Q: What does DFT (r2SCAN) give for a neutral Cu vacancy (next to 8 Au, 2 Cu and 2 Ni) in orthorhombic NiAu4Cu3 (Pmmm, no. 47) (32-atom cell)?
A: The mean outward relaxation of the nearest neighbours around the defect is -0.023 Å and the max. displacement of host atoms is 0.079 Å.

Task: estimate the PBEsol+DMFT result for the hexagonal La3Co3Bi (0001) surface (P63/m, no. 176) (4.2 Å film).
Answer: largest long-lived d-shell local moment in the paramagnetic state 0.184 Bohr magnetons and max. instantaneous d moment 1.373 Bohr magnetons

Q: What does DFT (PBEsol) give for Cs2KCdF6 (C2/m)?
A: The density of states within about 0.4 eV of the Fermi energy is 0.564 states/eV per atom.

Q: What does LAK give for TaMo3Ge4Si4 (Pm)?
A: The density of states within about 0.4 eV of the Fermi energy is 0.195 states/eV per atom.